| crystal | symmetry | case | method | average Mn 2p3/2 screening shift [eV] |
|---|---|---|---|---|
| hexagonal Ta2Mn3Fe | P6_3/mmc, hexagonal | element: Mn | r²SCAN | 0.17 |